We ran r²SCAN+U on Li4Ni3Fe(PO4)4 (space group Pm) and found that its V/N is 9.9 Å3/atom.